First-principles data

We ran DFT-LDA on a (110)-oriented surface of zinc-blende silicon carbide (4.6 Å film, hydrogen-capped) and found that its centre-to-centre vertical distance between the film's highest and lowest atoms other than hydrogen is 3.043 Å and its closest contact distance among atoms other than hydrogen is 1.859 Å.